Computed values

Li₃Co(CO₃)(PO₄) in P2₁/m, No. 11
functional: r2SCAN+U
mean Bader basin volume V_Bader of Li: 3.4 Å^3
mean Bader basin volume V_Bader of Co: 9.5 Å^3
mean Bader basin volume V_Bader of C: 3.3 Å^3
mean Bader basin volume V_Bader of P: 2.7 Å^3
mean Bader basin volume V_Bader of O: 15.0 Å^3